| Compound | Space group | System | Method | Remark | Result |
|---|---|---|---|---|---|
| amorphous multicomponent oxide with In, Ga and Zn cations in a mole ratio of 1:1:2 | - | O atom (bonded to 1 In, 1 Ga and 1 Zn; 3.59 Å from the defect) at interstitial H (charge +1; as a hydroxyl; nearest metals Ga at 2.4 Å, Zn at 2.5 Å, Ga at 2.7 Å, Zn at 2.8 Å and In at 2.9 Å) | r²SCAN | not checked against measurements; a learned potential made the glass; without the cell's charged background, about 0.2 eV higher per unit of positive charge; with the core hole its sign may differ | initial-state O 1s binding-energy shift (relative to its element's mean in the defect-free film) 0.26 eV; initial-state O 1s binding-energy shift (relative to the same atom without the defect) 0.07 eV |
| monoclinic HfO2 | - | In replacing Hf neighboring N replacing O (InHf–NO), lowest-energy configuration for each charge state | HSE | the supercell may bias an open shell's anisotropy; not checked against measurements | transition level above the valence band top at a hydrostatic volume change of -1.5% (+4/+3) 0.659 eV; transition level above the valence band top at a hydrostatic volume change of +1.5% (+4/+3) 0.829 eV; transition level above the valence band top at -2% biaxial strain in the (001) plane (+4/+3) 0.684 eV; transition level above the valence band top at +2% biaxial strain in the (001) plane (+4/+3) 0.883 eV; transition level above the valence band top at -1% strain under uniaxial stress along [100] (+4/+3) 0.755 eV; transition level above the valence band top at +1% strain under uniaxial stress along [100] (+4/+3) 0.712 eV |
| clean, distorted cubic TaN(100) surface | - | B atom (bonded to 3 Cl, and to N of the surface) of intact adsorbed BCl3, surface coverage 0.65 nm⁻² | r2SCAN ΔSCF on r2SCAN+rVV10 geometries | its lab check passed, but had no case like this; the thin slab distorts; the surface is metastable, as it has a lower form; the slab is probably too thin, so it may be 0.4 eV off; a bond of the surface opens | core-level B 1s binding energy (from the Fermi level, calibrated to one measured line) 193.00 eV |
| Zn interstitial in a-Ni55W45 | - | inserted into the largest voids, then relaxed, average over sites | r²SCAN | not checked against measurements; a learned potential made the glass | solution energy (against bulk Zn) -0.12 eV |
| gaseous Cu(nacnac)(C2H4)⁺ | - | doublet, cation of: (N,N'-dimethyl-2,4-pentanediiminato)(ethylene)copper | ωB97X-D3(BJ) | - | zero-point energy 6.764 eV |
| N vacancy near the interface of SiO2 on polar GaN surfaces | - | 3.2 Å into the GaN from interface 2, the N face, (000-1), of GaN against SiO2, at a site bonded to 4 Ga, Fermi level at the VBM of GaN, against N2 molecules | r²SCAN | one site in one model; not checked against measurements | formation energy (charge +1) 1.58 eV; formation energy (charge 0) 3.95 eV; formation energy (charge -1) 6.28 eV |
| reactant complex of the gas-phase oxidative addition Cu(acac) + SiH2Cl2 → Cu(SiH2Cl)(acac)Cl | - | singlet; acac: acetylacetonate | PW6B95-D3(BJ)//ωB97X-D3(BJ) | not checked against measurements | enthalpy at 298 K relative to the separated reactants -70.7 kJ/mol |
| Pb2ZrTiO6 | R3m | Au replacing Zr (AuZr) | r²SCAN | the spin is unsure | unpaired electrons (charge +1) 0.0; unpaired electrons (charge -2) 1; unpaired electrons (charge -3) 0.0 |